Calculated properties

| Compound | Symmetry | System | Theory | Remark | Heat of formation [eV atom⁻¹] |
|---|---|---|---|---|---|
| trigonal Ga₃PAs₂ | P3m1 | - | PBEsol | - | -0.33 |
| trigonal Ge₂Sn₉C | P3m1 | - | LAK | doubtful: it includes the strain energy of another functional's geometry | 0.51 |
| monoclinic Ba₂Cr₂SiO₇ | P2₁ | - | PBE+U | - | -2.79 |
| Pb2HfSnO6 | I4mm | - | PBEsol | - | -2.02 |
| monoclinic Ga₃YN₄ | Cm | - | PBEsol | - | -0.69 |
| rhombohedral Hg₂Mg₃S₄Se | R3m | - | WC | doubtful: it includes the strain energy of another functional's geometry | -0.90 |
| monoclinic Cu₂NCl | C2 | - | PBEsol | - | 0.17 |
| orthorhombic SrInGa | Pnma | - | PBE+D3(BJ) | - | -0.49 |
| trigonal CaMg₂AsBi | P3m1 | - | LDA | - | -0.78 |
| Mo3WS8 | Imm2 | - | rev-vdW-DF2 | - | -1.02 |
| trigonal PtHgIn | P3m1 | ordered, space group P3m1, 67% unlike pairs | PET-MAD-S 1.6 (machine-learned potential) | - | -0.30 |
| trigonal Ga₃AlN₃Sb | P3m1 | - | PBE | - | -0.40 |